| formula | space group | theory | volume [Å³/atom] |
|---|---|---|---|
| AgBaO4 | P-1, no. 2 | LC-ωPBE | 15.5 |